With r2SCAN+rVV10, we obtain for BaIn₂Se₂ in R3̄m an energy of formation of -1.16 eV per atom. Calculations on CsSr₃Nb₈O₁₆ in P1̄ with DFT (r2SCAN) yield a density of 5.87 g/cm³, an energy above competing phases of 2 meV/atom, a cohesive energy of 6.49 eV/atom and a states at Fermi level of 0.08 per eV per atom. With DFT (r2SCAN), we obtain for Ag₂GeO₃ (silver metagermanate) in P2₁2₁2₁ (remark: with most of the surface rearranged) an elongation of the equilibrium shape of 1.05, a flatness of the equilibrium shape of 1.39, a share of the equilibrium shape on its main form of face of 50 %, a mean surface energy of the equilibrium shape of 0.66 J/m², a formation energy of a 5 nm particle of -0.898 eV per atom and a sphericity of the equilibrium shape of 0.89. With derived from HSE06, and from the study of self-trapping (r2SCAN+rVV10, with the carrier's self-interaction removed), we obtain for Cs₂GeCl₄ in C2/m a calculated band gap less the depth of the self-trapped hole's level of 2.00 eV. Calculations on TaAl₂Ge in I4/mmm with DFT (r2SCAN) yield an energy of formation of -0.15 eV per atom. With DFT (r2SCAN), we obtain for NiRh₃O₈ in P2 a density of 6.89 g/cm³, an energy above competing phases of 60 meV/atom, a cohesive energy of 4.52 eV/atom and a states at Fermi level of 0.26 per eV per atom. Calculations on Na₈TiSb₄ in Fd3̄m with r2SCANh yield a net moment of 0.00 μB per atom. With r2SCAN+rVV10, we obtain for ordered BeTe₀.₂₅Se₀.₇₅ in P3m1 a volume of 18.4 Å³ per atom.